Calculated properties

At the r2SCAN level, orthorhombic NiCu<sub>5</sub>Ge<sub>2</sub> (Pbam) shows an imaginary part of the interband dielectric function at 0.5 eV of 80, an imaginary part of the interband dielectric function at 0.75 eV of 40, an imaginary part of the interband dielectric function at 1 eV of 31, an imaginary part of the interband dielectric function at 1.25 eV of 25, an imaginary part of the interband dielectric function at 1.5 eV of 17 and an imaginary part of the interband dielectric function at 2 eV of 11.
According to r2SCAN, NiRh2 (Immm) has an imaginary part of the interband dielectric function at 0.5 eV of 201, an imaginary part of the interband dielectric function at 0.75 eV of 108, an imaginary part of the interband dielectric function at 1 eV of 74, an imaginary part of the interband dielectric function at 1.25 eV of 63, an imaginary part of the interband dielectric function at 1.5 eV of 53 and an imaginary part of the interband dielectric function at 2 eV of 31.
At the r2SCAN level, orthorhombic Fe<sub>7</sub>Co (Pmmm) shows an imaginary part of the interband dielectric function at 0.5 eV of 27, an imaginary part of the interband dielectric function at 0.75 eV of 18, an imaginary part of the interband dielectric function at 1 eV of 19, an imaginary part of the interband dielectric function at 1.25 eV of 21, an imaginary part of the interband dielectric function at 1.5 eV of 21 and an imaginary part of the interband dielectric function at 2 eV of 18.
At the r2SCAN level, ScRu3Ga4 (Pmma) shows an imaginary part of the interband dielectric function at 0.5 eV of 28, an imaginary part of the interband dielectric function at 0.75 eV of 31, an imaginary part of the interband dielectric function at 1 eV of 27, an imaginary part of the interband dielectric function at 1.25 eV of 21, an imaginary part of the interband dielectric function at 1.5 eV of 21 and an imaginary part of the interband dielectric function at 2 eV of 22.
According to r2SCAN, rhombohedral SrMg<sub>2</sub>Au<sub>4</sub>Zn (R-3m) has an imaginary part of the interband dielectric function at 3 eV of 7.4 and an imaginary part of the interband dielectric function at 5 eV of 2.9.
At the r2SCAN+rVV10 level, orthorhombic BiPtTe (Pmn2<sub>1</sub>) shows an imaginary part of the interband dielectric function at 0.5 eV of 30, an imaginary part of the interband dielectric function at 0.75 eV of 21, an imaginary part of the interband dielectric function at 1 eV of 16, an imaginary part of the interband dielectric function at 1.25 eV of 20, an imaginary part of the interband dielectric function at 1.5 eV of 21 and an imaginary part of the interband dielectric function at 2 eV of 24.
According to r2SCAN, BaPdPtIn5 (Imm2) has an imaginary part of the interband dielectric function at 3 eV of 9.3 and an imaginary part of the interband dielectric function at 5 eV of 4.9.
According to r2SCAN, ZrVGe (P4/nmm) has an imaginary part of the interband dielectric function at 3 eV of 13 and an imaginary part of the interband dielectric function at 5 eV of 9.0.
At the r2SCAN level, rhombohedral Ca<sub>3</sub>PdPt<sub>8</sub> (R3m) shows an imaginary part of the interband dielectric function at 3 eV of 11 and an imaginary part of the interband dielectric function at 5 eV of 5.6.
At the r2SCAN level, rhombohedral Mg<sub>4</sub>Ag<sub>3</sub> (R-3) shows an imaginary part of the interband dielectric function at 0.5 eV of 34, an imaginary part of the interband dielectric function at 0.75 eV of 17, an imaginary part of the interband dielectric function at 1 eV of 10, an imaginary part of the interband dielectric function at 1.25 eV of 12, an imaginary part of the interband dielectric function at 1.5 eV of 16 and an imaginary part of the interband dielectric function at 2 eV of 26.
At the r2SCAN level, rhombohedral Cu<sub>6</sub>Si (R-3m) shows an imaginary part of the interband dielectric function at 0.5 eV of 53, an imaginary part of the interband dielectric function at 0.75 eV of 14, an imaginary part of the interband dielectric function at 1 eV of 12, an imaginary part of the interband dielectric function at 1.25 eV of 13, an imaginary part of the interband dielectric function at 1.5 eV of 9.0 and an imaginary part of the interband dielectric function at 2 eV of 7.7.
According to r2SCAN, W2N (P63/mmc) has an imaginary part of the interband dielectric function at 3 eV of 12 and an imaginary part of the interband dielectric function at 5 eV of 17.